| Compound | Symmetry | Case | Functional | 225 nm refractive index (RI) of the film | Optical constant k of the film at 225 nm |
|---|---|---|---|---|---|
| Ti₂O₂Te | P4₂/nmc, tetragonal | gap: HSE06, wavelength: 225, period: 100, width: 30, height: 150 | r²SCAN+U with the gap of HSE06, with independent particles | 2.56 | 1.39 |